Computed values

compound	symmetry	case	functional	electronic density of states near the Fermi level (within about 0.4 eV) [states/eV per atom]
BaZnAl<sub>3</sub>	#107	neutral point defect Al<sub>i</sub>, 45-atom cell	SOGGA11	0.321